Computed values

crystal; space group; theory; remark; result
sodium silver calcium bromide Na2Ag2CaBr6; C2/m; r2SCAN+rVV10; -; "electron occupation of the 4d subshell per silver atom 9.9; centre of gravity of the occupied Ag 4d states with respect to the top of the valence band -1.86 eV; electron occupation of the 4p subshell per bromine atom 5.7; centre of gravity of the occupied Br 4p states with respect to the top of the valence band -2.06 eV"
Pd-Cu-Ag compound PdCuAg4; C2/m; r2SCAN; metallic, and in good metals electrons carry most of the heat; "ratio of bulk modulus to shear modulus 3.73; longitudinal acoustic velocity 3.98 km s⁻¹; transverse sound velocity 1.77 km s⁻¹; Debye sound velocity v_D 2.00 km s⁻¹; Debye temperature 236 K; theoretical minimum κ_L 0.66 W/m·K"
rubidium uranium neptunium selenide Rb3UNp2Se6; C2/m; r2SCAN+rVV10; -; net spin moment 0.9 Bohr magnetons per atom
NbV3O10; P-4m2; r2SCAN; -; r²SCAN energy gap without spin-orbit interaction 1.52 eV